{"formula": "KN3", "sg": "R-3m", "case": "(11-20) surface, 10.3 Å film", "xc": "hybrid DFT (HSE06)", "IP [eV]": 5.53}